We ran r²SCAN on RbCuO (I4/mmm) and found that its splitting of the top two valence bands is 0.32 eV.
When Zn2Sb (C2/m) is calculated with r²SCAN (remark: elastically unstable), the crystallographic density Dx is 7.02 g/cm³.